Simulation summary

Within PBEsol, with HSE06's band energies, CdI2-type SiS₂ (space group P-3m1, No. 164) is found to have an acoustic-phonon resistivity share ρ_ac/ρ for electrons (nearest 5%) of 30 %, an electron momentum relaxation time of 20 fs, a mobility of electrons along the most favourable axis, calculated with full matrix elements of 130 cm2/V·s, a magnitude of the thermoelectric power α for electron doping of 10¹⁸ cm⁻³ within that model of 530 μV K⁻¹, an n-type density-of-states effective mass from HSE06 bands of 2.39 m0 and a basal-plane electron mobility of 130 cm2/V·s.